Computed values

According to MACE-MPA-0 (machine-learned potential), YScSb2 (P-3m1) has a formation energy of -1.00 eV per atom.
According to r2SCAN, O substituting for C in Ta3CN2 (P-6m2) (1 in 8) has a substitution energy of -4.19 eV.